With hybrid DFT (HSE06), we obtain for the C<sub>O</sub>–F<sub>O</sub> pair in bixbyite In<sub>2</sub>O<sub>3</sub> [Ia-3] (charge 0, spin 1/2, about C1 symmetry, nucleus: In with 5 O at 2.18 to 2.21 Å and 1 C at 2.33 Å, 2.33 Å from the atom with the most spin) (remark: this charge is never the stable one; the isotropic part lacks core polarization) a smallest-magnitude principal value of the ¹¹⁵In hyperfine tensor of 340 MHz, an intermediate-magnitude principal value of the ¹¹⁵In hyperfine tensor of 343 MHz and a largest-magnitude principal value of the ¹¹⁵In hyperfine tensor of 456 MHz.